{"formula": "amorphous SiO2 surface model (OH coverage = 4.1 nm⁻²)", "case": "band of the symmetric C-H stretch of CH3 bonded to Si (2 modes per cell) at the reacting site after the step O-H* + SiMe3(OMe) → O-SiMe2(OMe)* + CH4, 1.5 nm² cell", "xc": "r²SCAN+rVV10", "remark": "not checked against measurements; one small patch, and a learned potential made the glass; the product may have lower forms", "integrated IR absorption intensity per cell, polarised along the surface normal [km/mol]": 0.9}